First-principles data

[r2SCAN+rVV10] a-GeO2, reaction Ge-O + H2O → Ge-OH + H-O of one molecule with one Ge-O bond, at the TS for cleavage of one typical Ge–O bond (length 1.75 Å, Ge–O–Ge angle 132°, Ge center bound to 4 O, departing O to 2 Ge) (remark: a learned potential made the glass; the attacked bond doesn't fully break): net Bader charge of the germanium atom under attack = 2.52 e, net Bader charge on the departing O = -1.29 e, QTAIM charge of the molecule's O atom = -1.25 e, Bader charge of the transferred hydrogen = 0.66 e
[r2SCAN+rVV10] a-GeS2, reaction Ge-S + HF → Ge-F + H-S of one molecule with one Ge-S bond, at the TS for cleavage of one typical Ge–S bond (length 2.23 Å, Ge–S–Ge angle 109°, Ge center bound to 4 S, departing S to 2 Ge) (remark: a learned potential made the glass): net Bader charge of the germanium atom under attack = 1.52 e, net Bader charge on the departing S = -0.72 e, QTAIM charge of the molecule's F atom = -0.72 e, Bader charge of the transferred hydrogen = 0.55 e